First-principles data

[r2SCAN on r2SCAN+rVV10 geometries] amorphous-phase LaAlO3, reaction Al-O + NH3 → Al-NH2 + H-O of one molecule with one Al-O bond, for one 1.81 Å bond taken as typical, with O (coordinated to 2 Al and 2 La, at 94°, 97° and 158° to the bond) displaced from the attacked Al (4-fold coordinated by O) (remark: the same calculation in r2SCAN+rVV10 missed its lab check on reaction energies; a learned potential made the glass; other bonds change too; the search is unsure in glasses with a metal; the attacked bond doesn't fully break; the search may have missed a lower form): energy of the product minus that of the free molecule plus the empty glass = 2.29 eV
[DD-PBE0] F interstitial in an amorphous In-Ga mixed oxide (In:Ga = 2:1 by moles of metal), site-averaged (remark: a learned potential made the glass; not checked against measurements; a lower hop is often missed; one hop doesn't show how mobile it is): lowest single-hop migration barrier of F, charge -1 = 0.97 eV
[RPBE//r2SCAN+rVV10] otherwise clean GaN(10-10), reaction GaCl2* + H* → GaCl* + HCl(g) (elimination from an adsorbed fragment; the group's Cl leaves with the other site's H) at two bonded surface atoms (Ga-H and N-GaCl2), 1.32 nm² cell (remark: not checked against measurements; the products lie above the transition state; the saddle covers only part of the step; the surface rearranged as it relaxed): E_a = 0.68 eV, energetic span of the reaction path, desorption included (largest rise from any state to a later one) = 1.15 eV
[r2SCAN on HSE06 geometries] zinc-blende indium phosphide, phosphorus-on-indium antisite defect paired with a phosphorus-on-indium antisite defect (P_In–P_In), charge -1, spin 1/2, about C1 symmetry, nucleus: In with 4 P at 2.56 to 2.57 Å, 4.45 Å from the atom with the most spin (remark: this charge is never the stable one): Voronoi spin population of the atom = 0.028 electrons
[ωB97M-V/SMD//B3LYP-D4] intermediate of HO2⁻-mediated oxidation of the Si–Si bond of SiH(SiH3)2–SiH3, a cluster model of silicon, in water, 2 further explicit waters, etchant at 1 mol/L, multistep oxidation; at this point: with the bond whole: Si(central)–Si(leaving) Wiberg index = 0.89, IAO partial charge of the central Si = -0.04 e, IAO charge on the leaving Si = 0.58 e
[HSE06-D3(BJ)//r2SCAN+rVV10 with a CCSD(T) cluster correction] amorphous SiO2 slab carrying 4.1 F atoms per nm² of surface, etch step (*O)3SiF + ClF3(g) → (*O)2SiF2 + *OClF2 (ClF3 breaking the Si-O back bond), site: Si, initial bonds: F 1.56 Å, O 1.61 Å, O 1.62 Å, O 1.64 Å, bond broken: 1.64 Å, cell area: 1.45 nm² (remark: r2SCAN+rVV10 missed its lab check on barriers; a lower path may exist; one patch of a glass that a learned potential made; one site of one small amorphous model; the surface is metastable, as it has a lower form): barrier height ΔE‡ above the adsorbed pre-reaction complex = 1.05 eV, ΔE‡ measured from the separated reactants = 0.67 eV, backward barrier = 1.90 eV, overall energy barrier (largest rise from any state to a later one) = 1.05 eV
[LAK on r2SCAN geometries] a-InGaZnO (In:Ga:Zn = 2:1:2), H atom (neighbours Ga at 1.61 Å (which has 3 O), Zn at 1.86 Å (3 O); nearest O at 2.65 and 2.72 Å) at an O vacancy holding one H (charge 0; as H on metal; the missing O was bonded to 2 Ga and 1 Zn; nearest metals Ga at 1.7 Å, Zn at 1.9 Å, Ga at 2.3 Å, Zn at 3.0 Å and In at 3.4 Å) (remark: not checked against measurements; a learned potential made the glass; it may ionize in a larger cell; this form is never the stable one in HSE06): A_iso(¹H) = 73.8 MHz, principal value of A(¹H) with the smallest magnitude = 68.3 MHz, A_mid(¹H) (hyperfine principal value of intermediate magnitude) = 69.6 MHz, largest-magnitude principal value of the ¹H hyperfine tensor = 83.6 MHz
[rev-vdW-DF2] the reaction Si2Cl6* → 2 SiCl3* on Si-terminated tetragonal MoSi2(112) precovered with 9.7 O per nm², 1.24 nm² cell (remark: this method missed its lab check on clean surfaces' barriers; the surface itself rearranges; counts from the reactant's rearranged layer; the top may be too high, as its layer is in a higher form than the reactant's; the search may have missed a lower arrangement of the layer; may include a further rebuilding of the surface; a lower path may have been missed; only an estimate, as no saddle converged): energy of the activated complex relative to the reactant in the gas phase = 1.38 eV
[BEEF-vdW on rescaled rev-vdW-DF2 geometries] subsurface S interstitial in CoSi2(110) (Co/Si termination), 1.2 S/nm², most stable site at a depth of 2.15–4.3 Å (remark: the same calculation in rev-vdW-DF2 missed its lab check on pure metals; a host atom moved far off its site): energy change on absorbing S from H2S(g) and releasing H2(g) (negative if energetically favourable) = 3.42 eV, relative energy vs. surface S = 4.57 eV
[rev-vdW-DF2] IrCp(CO)2 adsorbed on Ir(111) precovered with 1.2 (Cp) per nm², 1.61 nm² of surface per periodic cell (remark: an adsorbate's ring lies on the surface, and has nearly left its metal): adsorbate net charge from Bader charge analysis = -0.42 e, work function change upon adsorption, ΔΦ = 0.01 eV, wavenumber of the stiffest harmonic adsorbate mode = 3076 cm^-1
[r2SCAN on HSE06 geometries] 3C-SiC (space group F-43m), Cu on Si's site, 3C polytype, charge -2, spin 1/2, about C1 symmetry, nucleus: Si with 4 C at 1.83 to 1.91 Å, 3.05 Å from the atom with the most spin: Voronoi spin population of the atom = 0.007 electrons
[HSE06 on r2SCAN geometries] amorphous Ga-Zn mixed oxide with a molar Ga-to-Zn ratio of 2:1, O atom (bonded to 2 Ga and 1 Zn; 2.59 Å from the defect) at interstitial H (charge -1; as H on metal; nearest metals Ga at 1.6 Å, Ga at 2.5 Å, Ga at 2.9 Å, Ga at 3.0 Å and Ga at 3.2 Å) (remark: such values missed their lab check; a learned potential made the glass; usually not the lowest form at this charge): ¹⁷O quadrupolar coupling constant C_Q = 5.06 MHz
[RPBE on r2SCAN geometries] Y atom occupying an Mo site in amorphous Mo2C, site-averaged (remark: not checked against measurements; a learned potential made the glass; only 1 site gave a value; sites were chosen for an easy hop of the host's atom): E_b(solute–V_Mo), neighbouring pair, positive for attraction = 0.88 eV, barrier to jump into a neighbouring Mo vacancy = 0.53 eV, activation energy of the vacancy hop relative to that of Mo itself (difference in barriers minus vacancy binding) = -0.96 eV
[hybrid DFT (HSE06)] monoclinic hafnium oxide (space group P2_1/c), fluorine at an interstitial site paired with niobium substituting for hafnium (F_i–Nb_Hf), charge +1, spin 1/2, about C1 symmetry, nucleus: F with 2 O at 2.09 to 2.34 Å and 3 Hf at 2.23 to 2.42 Å, part of the defect, 2.09 Å from the atom with the most spin: Voronoi spin population of the atom = 0.090 electrons, integrated s spin density inside the atomic PAW sphere = 0.004 electrons, integrated p spin density inside the atomic PAW sphere = 0.084 electrons
[ωB97X-D3(BJ)] gas-phase ligand exchange between RuCl4 and Al(C2H5)3 to form Ru(C2H5)Cl3 and Al(C2H5)2Cl: length of the reacting Al–C bond in the second reactant = 1.96 Å, MBO of the reacting Al–C bond in reactant 2 = 1.03, aluminum partial charge in reactant 2 (Hirshfeld scheme) = 0.57 e
[r2SCAN ΔSCF] cubic zinc sulfide, silver substituting for zinc (Ag_Zn), charge -1, atom: S with 3 Zn at 2.28 Å and 1 Ag at 2.49 Å, 2.5 Å from the defect (remark: such values missed their lab check, which had only other elements): S 2p XPS chemical shift relative to the defect-free host = -0.83 eV, S 2p initial-state CLS vs. defect-free bulk = -0.83 eV, final-state term of the S 2p CLS (referenced to the defect-free bulk) = 0.00 eV